When a surface Al atom (bonded to 5 O, and to O of the adsorbate; 0.9 Å below the adsorbate-free surface's top heavy atom) beside intact adsorbed acetylacetone (enol) on clean amorphous Al2O3 (adsorbed at a surface density of 0.90 × 10¹⁴ per cm²) is calculated with r²SCAN+rVV10 (remark: one small patch, and a learned potential made the glass; at best metastable, as a reacted form is lower), the shortest bond length Al-O is 1.80 Å, the longest bond length Al-O is 2.00 Å and the bond length Al-O (to the adsorbate) is 2.01 Å.
We ran harmonic transition-state theory on RPBE//rev-vdW-DF2 on the elementary step CH3CH(CH3)CH(CH3)CH3* → CH3CH(CH3)C(CH3)CH3* + H* at the Al/Ru-terminated (110) surface of RuAl and found that its log10 of the backward rate constant in s⁻¹ (300 °C, per site at unit coverages) is 8.7 and its log10 of the reaction probability per collision from the gas (300 °C) is -16.2.
We ran DFT (r2SCAN) on a Zn atom (bonded to 4 O; 3.48 Å from the defect) at an O vacancy holding two H (charge 0; as one H on metal and a hydroxyl; the missing O was bonded to 2 In and 1 Ga; nearest metals Ga at 1.9 Å, In at 2.3 Å, In at 2.5 Å, Zn at 3.2 Å and Zn at 3.8 Å) in In-Ga-Zn oxide (amorphous, 5:1:6 metal atomic ratio) (remark: not checked against measurements; a learned potential made the glass; it may ionize in a larger cell; with the core hole its sign may differ) and found that its initial-state Zn 1s binding-energy shift (relative to its element's mean in the defect-free film) is -0.10 eV and its initial-state Zn 1s binding-energy shift (relative to the same atom without the defect) is 0.11 eV.
We ran RPBE//rev-vdW-DF2 on Si2H6 adsorbed on Si-terminated tetragonal MoSi2(112) precovered with 3.6 (Cp) per nm² (cell cross-section 1.65 nm^2) (remark: the same calculation in rev-vdW-DF2 missed its lab check on clean surfaces; the search may have missed a lower arrangement of the layer) and found that its adsorption energy (negative if bound) is 0.25 eV.
When H adsorbed on the Co/Si-terminated (100) surface of CoSi with 5.1 preadsorbed P atoms per nm² (cell cross-section 1.56 nm^2) is calculated with rev-vdW-DF2 (remark: this method missed its lab check on clean surfaces; the clean surface's cell may differ in width), the change in adsorption energy from the clean surface (positive if weaker) is 0.03 eV.
When the reaction Si* + F* + HBr(g) → SiBr* + HF(g) at a top Si atom (originally bonded to 3 N and 1 F) on β-Si3N4(0001) slab whose surface carries 6.0 F atoms and 6.0 NH species per nm² (1.50 nm^2 surface supercell) is calculated with HSE06-D3(BJ)//r²SCAN+rVV10 (remark: not checked against measurements), the reaction energy of the ligand's uptake is 0.50 eV.
We ran binary-encounter-Bethe (BEB) theory on Hartree-Fock orbitals with an ωB97M-V threshold on gaseous CrO2 (name: chromium dioxide) (remark: not checked against measurements; its ionization threshold is unsure) and found that its total electron-impact ionization cross section at 12 eV is 0.113 Å², its total electron-impact ionization cross section at 15 eV is 0.480 Å², its total electron-impact ionization cross section at 20 eV is 1.59 Å², its total electron-impact ionization cross section at 30 eV is 3.30 Å² and its total electron-impact ionization cross section at 50 eV is 4.95 Å².
We ran binary-encounter-Bethe (BEB) theory on G0W0 levels//ωB97X-D3(BJ) on gaseous Ni(OH) (name: hydroxonickel) (remark: not checked against measurements) and found that its electron-impact ionization rate coefficient (Maxwellian electrons, kT = 2 eV) is 2.9e-16 m³/s, its electron-impact ionization rate coefficient (Maxwellian electrons, kT = 3 eV) is 1.9e-15 m³/s, its electron-impact ionization rate coefficient (Maxwellian electrons, kT = 5 eV) is 1e-14 m³/s and its electron-impact ionization rate coefficient (Maxwellian electrons, kT = 10 eV) is 4.7e-14 m³/s.
When a C atom (bonded to 1 Cl at 1.77 Å and 3 Si at 1.87 to 1.88 Å; bonded to the added Cl; 1.0 Å into the 4H-SiC from the interface at the C face (000-1) of 4H-SiC) at a C dangling bond (backed by three Si) with added Cl (charge 0; 0.1 Å into the 4H-SiC from the interface at the C face (000-1) of 4H-SiC) in a stack of SiO2 on polar 4H-SiC surfaces is calculated with PBEsol ΔSCF on HSE06 geometries (remark: atoms' shifts narrowly missed their lab check; one small model of the interface), the core-level C 1s binding-energy shift (relative to the mean line inside the 4H-SiC without the defect) is 1.36 eV, the initial-state part of the C 1s shift (relative to the mean line inside the 4H-SiC without the defect) is 1.12 eV and the final-state (screening) part of the C 1s shift (relative to the mean line inside the 4H-SiC without the defect) is 0.24 eV.
We ran ωB97M-V//ωB97X-D3(BJ) on the protolytic cleavage of a ligand from Ga(C2H5)3 by CH3C(O)OH yielding Ga(CH3C(O)O)(C2H5)2 and C2H6 in the gas phase and found that its reaction enthalpy at 298 K is -169.5 kJ/mol, its Gibbs energy of reaction at 100 °C and 1 bar is -155.9 kJ/mol, its Gibbs energy of reaction at 200 °C and 1 bar is -152.5 kJ/mol, its Gibbs energy of reaction at 300 °C and 1 bar is -149.0 kJ/mol and its Gibbs energy of reaction at 400 °C and 1 bar is -145.5 kJ/mol.
We ran r²SCAN on HSE06 geometries on a Rh_i center in 4H-SiC (4H polytype, charge +1, spin 1, about C3v symmetry, nucleus: Si with 4 C at 1.85 to 1.88 Å, 4.0 Å from the atom with the most spin, mean of 3 alike) (remark: the ground state is unsure; the isotropic part lacks core polarization) and found that its isotropic ²⁹Si hyperfine coupling a is -31.5 MHz and its axial ²⁹Si hyperfine coupling b (A∥ = a + 2b) is -3.53 MHz.
When an O atom (bonded to 3 In and 1 Ga; to 2 In and 1 Ga without the defect; 1.52 Å from the defect) at an O vacancy (charge +2; the missing O was bonded to 3 In and 1 Ga; nearest metals Ga at 1.8 Å, In at 2.1 Å, In at 2.1 Å, In at 2.6 Å and Ga at 3.8 Å) in amorphous In-Ga oxide (In:Ga = 2:1) is calculated with DFT (r2SCAN) (remark: not checked against measurements; a learned potential made the glass; includes a lasting rearrangement of the glass; without the cell's charged background, about 0.2 eV higher per unit of positive charge; with the core hole its sign may differ), the initial-state O 1s binding-energy shift (relative to its element's mean in the defect-free film) is 0.03 eV and the initial-state O 1s binding-energy shift (relative to the same atom without the defect) is 0.24 eV.
When an O atom (bonded to 2 In and 1 Zn; 3.88 Å from the defect) at interstitial H (charge -1; as a hydroxyl; nearest metals In at 2.4 Å, In at 2.6 Å, Zn at 2.7 Å, Zn at 2.7 Å and In at 2.8 Å) in amorphous In-Zn oxide (In:Zn = 2:1) is calculated with DFT (r2SCAN) (remark: not checked against measurements; a learned potential made the glass; it may ionize in a larger cell; metals trap two of the electrons, and in HSE06 such forms are almost never as stable as charge +1; without the cell's charged background, about 0.2 eV higher per unit of positive charge; with the core hole its sign may differ), the initial-state O 1s binding-energy shift (relative to its element's mean in the defect-free film) is -0.31 eV and the initial-state O 1s binding-energy shift (relative to the same atom without the defect) is -0.15 eV.
When a Ga atom (with a share of the trapped electrons; neighbours O at 1.85, 1.89 and 1.97 Å; nearest metal Ga at 2.44 Å; 5.19 Å from the defect) at interstitial H (charge -1; as a hydroxyl; nearest metals Ga at 2.4 Å, Ga at 2.5 Å, Ga at 2.6 Å, Ga at 2.6 Å and Ga at 2.9 Å) in glassy Ga2O3 is calculated with LAK on r²SCAN geometries (remark: such values missed their lab check; a learned potential made the glass; metals trap two of the electrons; includes a lasting rearrangement of the glass), the quadrupole coupling C_Q of ⁷¹Ga is 27.7 MHz and the field-gradient asymmetry η is 0.88.
We ran HSE06//r²SCAN+rVV10 on the removal of one surface atom as H2O(g) on α-quartz SiO2(10-10) with 7.6 vicinal silanols per nm², after adsorbing 3.1 HF per nm² (1.31 nm² cell) (remark: not checked against measurements; an upper bound) and found that its removal energy (at the easiest site found, with any ligands taken from the surface) is 0.38 eV.
We ran DFT (r2SCAN) on H in an interstitial position in amorphous In-Ga-Sn-Zn oxide (In:Ga:Sn:Zn = 2:1:1:2) (averaged over the O sites of 1 Sn + 3 Zn type) (remark: a learned potential made the glass; not checked against measurements) and found that its energy relative to the average O site (charge +1) is -0.04 eV.
We ran DFT (r2SCAN) on Br at a vacancy trap on the C sublattice of TaC (Fm-3m, #225) (Br coordinated by 6 Ta and 12 C) (remark: not checked against measurements; the small cell strains the interstitial, raising its energy) and found that its binding energy of interstitial Br to the vacancy (positive if they attract, without zero-point energy) is 5.59 eV and its binding energy of interstitial Br to the vacancy (positive if they attract, with zero-point energy) is 5.59 eV.
We ran r²SCAN on r²SCAN+rVV10 geometries on an O atom (bonded to H and C, and to La of the surface; donating an H bond to O) of intact adsorbed hexafluoroacetylacetone (enol) on bare hexagonal La2O3(0001) (coverage 0.83 per nm²) (remark: a little less sure, as it converged slowly) and found that its Bader charge of O (with the core hole, counting its charge) is -0.76 e and its adsorbate's gain of Bader electrons with the core hole (which overstates the charge transfer) is 0.24.
We ran r²SCAN+rVV10 on rescaled rev-vdW-DF2 geometries on inward diffusion of P at the Mo(111) surface (1.9 P atoms/nm², from its most stable site on the surface to that 2.15 to 4.3 Å deep) (remark: not checked against measurements; run without spin, though it may be magnetic; the saddle leads to a state with a displaced host atom) and found that its overall barrier (without zero-point energy) is 6.17 eV.
We ran DFT (r2SCAN) on an In atom (bonded to 6 O at 2.12 to 2.31 Å) (the higher in coupling of 2 such) in glassy In2O3 (pristine structure from quench run 6) (remark: such values missed their lab check, which had only other elements; a learned potential made the glass) and found that its quadrupole coupling C_Q of ¹¹⁵In is 157 MHz and its field-gradient asymmetry η is 0.75.
We ran r²SCAN molecular dynamics on the recoil ejection of H from the surface of amorphous Si2N2O with 1.7 NH2, 3.4 OH and 3.4 NH per nm² (5.65 eV primary knock-on atom H in the topmost position, 1 H–N bond to the slab, directed along the normal toward vacuum, 1.18 nm² cell, 0 K, one simulation) (remark: a learned potential made the glass) and found that its rise of the H (at 1.74 fs) is 0.53 Å, its rise of the H (at 4.13 fs) is 1.03 Å, its rise of the H (at 8.95 fs) is 1.52 Å, its rise of the H (at 16.71 fs) is 2.02 Å, its rise of the H (at 24.72 fs) is 2.55 Å and its rise of the H (at 31.74 fs) is 3.01 Å.
We ran r²SCAN on HSE06 geometries on Zn on Ga's site next to a vacancy of Ga in wurtzite GaN (P63mc) (charge -1, spin 3/2, about C1 symmetry, nucleus: N with 2 Ga at 1.90 Å and 1 Zn at 1.97 Å, with the most spin) and found that its quadrupole coupling eQVzz/h of ¹⁴N is 4.06 MHz and its net spin on the atom (in its Voronoi cell) is 0.809 electrons.
We ran RPBE//rev-vdW-DF2 on the reaction Zr(MeCp)2* → Zr(cyclo[C(CH2)CHCHCHCH])(MeCp)* + H* on Si-terminated ZrSi2(021) (axes c < a < b) and found that its activation barrier from the adsorbed reactant is 1.50 eV.
When an ordered monolayer of the sulfonic acid C8H18O3S (R-SO3H → RSO3* + H*, R = octyl, H* on a surface anion) on bare (10-10)-oriented AlN surface is calculated with optB88-vdW on rev-vdW-DF2 geometries (remark: this kind of calculation missed its lab check), the packing density with the lowest energy per molecule (out of 2.59, 3.24 and 4.32) is 3.24 molecules/nm².
We ran r²SCAN+rVV10 on r²SCAN geometries on one Ag interstitial in FSG (SiOF) with 7% F (q = +1, midgap Fermi level, mean over the most stable site in each supercell) (remark: not checked against measurements; the glass is a bond-switching model) and found that its solution energy (against bulk Ag) is 1.67 eV and its solution energy (against a free Ag atom) is -1.50 eV.
When SiH2Cl2(ads) → SiH2Cl(ads) + Cl(ads) on Si-terminated Mo3Si(110), CO-precovered at 3.0 nm⁻² (cell cross-section 1.35 nm^2) is calculated with harmonic transition-state theory on rev-vdW-DF2 (remark: this method missed its lab check on clean surfaces' barriers), the log10 of the backward rate constant in s⁻¹ (300 °C, per site at unit coverages) is 9.3 and the log10 of the reaction probability per collision from the gas (300 °C, if the layer doesn't block it) is 0.0.
We ran HISS + transition-state theory with a kT/h prefactor on near-interface regular Si–O bond, a-HfO2 on a-SiO2 (1.3 Å into the amorphous SiO2 from interface 1, total charge 0, reaction: among the atoms of Si-O + HCl, a step that breaks Cl-H and forms O-H and Si-Cl) (remark: one path at one site in one model; a more direct path may be much lower; more than one step, with one saddle converged; not checked against measurements) and found that its log10 of the zero-point-corrected forward rate per second (at 125 °C) is -22.3 and its log10 of the zero-point-corrected forward rate per second (at 400 °C) is -7.7.
We ran ωB97X-D3(BJ) on the Ti(CH3)Cl3···H2O2 precursor complex on the gas-phase protolysis pathway to Ti(CH3)(OOH)Cl2 + HCl (total electron spin 0) and found that its entropy at 298 K and 1 bar relative to the separated reactants is -154.3 J/(mol K) and its total Hirshfeld charge on the first reactant's atoms is -0.14 e.
When Ti diffusion in the Cu bulk is calculated with r²SCAN+rVV10 (remark: the same calculation in r2SCAN missed its lab check), the migration barrier of the pair of substitutional Ti and a vacancy on Cu sites is 0.75 eV.
We ran r²SCAN+rVV10 on rev-vdW-DF2 geometries on an ordered monolayer of the amine C4H11N (R-NH2 → RNH2*, R = butyl) on bare MgO(100) (3.25 molecules per nm², 2 per cell) (remark: not checked against measurements) and found that its reaction energy per molecule (from the uncoated surface and the gas, negative if favourable) is -1.03 eV.
We ran hybrid DFT (HSE06) on an Y_Al center in Ga3AlP4 (P-43m, #215) (alloy with an ordered atomic arrangement) and found that its only stable charge is 0.00 e.
We ran DFT (r2SCAN) on the Li_i-Si_Ge complex in Ge (at the measured lattice, charge +1, C2v symmetry, local vibrational mode: the 5th highest of 6, shared by the defect's Si and Li) and found that its share of the mode's kinetic energy (on a Ge 2.53 Å from the defect's Li, the higher in share of 2 such) is 0.03, its share of the mode's kinetic energy (on a Ge 2.53 Å from the defect's Li, the lower in share of 2 such) is 0.03 and its angle of the motion from a ⟨100⟩ direction (for the defect's Li) is 2 degrees.